Computed values

PBEsol run on rhombohedral I₆In₂LaNa (R3), -3% uniaxial strain along [0001] finished: hole effective mass (harmonic mean over directions) = 1.275 m0, strain energy = 0.933 meV per atom, uniaxial stress (tension positive) = -0.203 GPa
r²SCAN run on orthorhombic Ag₃Ni₅ (Fmmm), -1.2% uniaxial strain along [100] finished: longest Ni–neighbour distance in the first coordination sphere = 2.881 angstrom, mean transverse strain ε_trans = 0.436 %
PET-MAD-S 1.6 (machine-learned potential) run on orthorhombic AuCaGe₂ (Cmcm) finished: volume per atom = 21.5 Å³/atom
HSE06 run on CaMgPH (R-3m), -1% biaxial strain in the (0001) plane finished: volume per atom = 18.3 Å³/atom